First-principles data

[DFT (r2SCAN)] triclinic MgVO3 in P-1, #2: volumetric mass density = 4.10 g/cm^3, energy relative to the most stable decomposition products = 24 meV per atom, atomisation energy per atom = 5.77 eV/atom
[rev-vdW-DF2] Cs3Li2MgPSeS in P4/nmm: volumetric mass density = 3.90 g/cm^3, energy relative to the most stable decomposition products = 6 meV per atom
[r2SCAN+rVV10] trigonal SrLaIn2As3 in P3m1, #156: volumetric mass density = 5.62 g/cm^3, energy relative to the most stable decomposition products = 34 meV per atom, atomisation energy per atom = 4.00 eV/atom
[r2SCAN+rVV10] trigonal Pt8Te in P-3m1, #164: volumetric mass density = 17.14 g/cm^3, energy relative to the most stable decomposition products = 158 meV per atom, atomisation energy per atom = 5.64 eV/atom, total DOS at the Fermi energy = 1.32 per eV per atom
[DFT (r2SCAN)] tetragonal Ir16Al16H in I4/mmm, #139, ISPIN = 1: volumetric mass density = 13.42 g/cm^3, atomisation energy per atom = 6.23 eV/atom, total DOS at the Fermi energy = 0.323 per eV per atom
[DFT (r2SCAN)] hexagonal Y2Ir7 in P63/mmc, #194: volumetric mass density = 16.15 g/cm^3, energy relative to the most stable decomposition products = 39 meV per atom, atomisation energy per atom = 6.99 eV/atom, total DOS at the Fermi energy = 0.86 per eV per atom
[r2SCAN+rVV10] Sn3O4 in Pbcn: volumetric mass density = 6.23 g/cm^3, energy relative to the most stable decomposition products = 31 meV per atom, atomisation energy per atom = 4.76 eV/atom
[rev-vdW-DF2] cubic germanium telluride: volumetric mass density = 6.21 g/cm^3; vs lab value: density 5.97 g/cm³ (NaCl type, solid at the melting point)